Computed values

Zr$_2$TaAu [Pmmm, no. 47]
functional: r2SCAN meta-GGA
Zr 4d projected DOS at the Fermi level (states/eV per Zr atom): 0.82
Ta 5d projected DOS at the Fermi level (states/eV per Ta atom): 0.86
Au 5d projected DOS at the Fermi level (states/eV per Au atom): 0.12

Cs3LiCd2F9 [P-3m1]
functional: r2SCAN meta-GGA
net spin moment: 0.1 μB/atom

MnP$_4$O$_{11}$ [P2$_1$/c, no. 14]
functional: HSE06 hybrid DFT
calculated electronic band gap: 5.6 eV

CaNiSi$_2$O$_6$ [C2/c, no. 15]
functional: r²SCAN+U
elastic stiffness constant C$_{46}$: 1.1 GPa

CuS$_3$O$_9$ [Cc, no. 9]
functional: r2SCAN meta-GGA
effective mass of holes at 10° to the ab-plane normal: 30 m0

Ca2NbN3 [Cmce]
functional: r²SCAN shifted to the HSE06 gap
refractive index in the long-wavelength limit: 2.45
high-frequency relative permittivity: 6.01
refractive index n (λ = 589 nm): 2.61
optical birefringence (λ → ∞): 0.129
birefringence value (Δn) at λ = 589 nm: 0.106
Abbe number: 11

Rb$_3$GaO$_3$ [C2/m, no. 12]
functional: HSE06 hybrid DFT
calculated electronic band gap: 4.1 eV

Pd$_4$BBi [C2/c, no. 15]
functional: r2SCAN meta-GGA
ρ × λ (worst axis): 22.6 ×10⁻¹⁶ Ω m²

Ni$_9$CuSn$_2$ [P4/mmm, no. 123]
functional: r2SCAN meta-GGA
Ni 3d PDOS per atom integrated over occupied states: 8.9
E$_F$-referenced center of mass of the occupied Ni 3d partial DOS: -1.85 eV
Cu 3d PDOS per atom integrated over occupied states: 9.7
E$_F$-referenced center of mass of the occupied Cu 3d partial DOS: -2.89 eV
Sn 5s PDOS per atom integrated over occupied states: 1.4
E$_F$-referenced center of mass of the occupied Sn 5s partial DOS: -8.64 eV

Ir$_2$HfAl [I4/mmm, no. 139]
functional: r2SCAN meta-GGA
unscreened free-carrier plasma energy ħω_p: 5.32 eV
lowest unscreened intraband plasma energy over electric-field directions: 1.33 eV
lowest plasmon energy ħω_pl: 20.11 eV
solar absorptance α$_s$ (opaque): 43 %
VLT (10 nm film): 25 %
width of the hyperbolic frequency range: 1.83 eV

SrNiAuSn$_2$ [P4/nmm, no. 129]
functional: r2SCAN meta-GGA
ρ × λ (worst axis): 18.3 ×10⁻¹⁶ Ω m²

bismuth germanate [I-43d, no. 220]
functional: r2SCAN meta-GGA
mean net atomic charge of Bi from Bader analysis: 2.04 e
mean net atomic charge of Ge from Bader analysis: 2.46 e
mean net atomic charge of O from Bader analysis: -1.30 e